First-principles data

At the r²SCAN level, an O atom (bonded to 1 Ga and 2 Zn; 3.01 Å from the defect) at an O vacancy holding one H (charge -1; as H on metal; the missing O was bonded to 1 In and 2 Ga; nearest metals In at 1.7 Å, Ga at 1.9 Å, Ga at 1.9 Å, Ga at 3.2 Å and Ga at 3.6 Å) in amorphous oxide with a metal composition of In:Ga:Zn = 1:4:1 (remark: not checked against measurements; a learned potential made the glass; metals trap two of the electrons, and in HSE06 such forms are almost never as stable as charge +1; without the cell's charged background, about 0.2 eV higher per unit of positive charge; with the core hole its sign may differ) shows an initial-state O 1s core-level binding energy shift relative to the O average in the defect-free film of -0.71 eV and an initial-state contribution to the O 1s binding energy shift, referenced to the same atom with no defect present of -0.03 eV.